| crystal | system | method | remark | photon energy of vertical emission on electron capture at charge +3, if radiative [eV] |
|---|---|---|---|---|
| baddeleyite-type HfO2 | carbon interstitial, net magnetization 1 μB (q = +3), 0 μB (q = +2), metastable geometry for q = +3 | HISS | one charge is never the lowest (negative U); such values missed their lab check | 3.47 |